Ge2 Ni3 Si3 Ti4 (C2, no. 5) by DFT (PBEsol) (remark: doubtful: the cell and its end members may not have kept one structure) → ΔH_mix relative to Ti₂GeSi₃ (C2) and Ti₂GeNi₃ (C2) 103.8 meV/atom
Ge2 Ni5 Si1 Ti4 (C2, no. 5) by optB88-vdW (remark: doubtful: it includes the strain energy of another functional's geometry) → ΔH_mix relative to Ti₂GeSi₃ (C2) and Ti₂GeNi₃ (C2) 27.08 meV/atom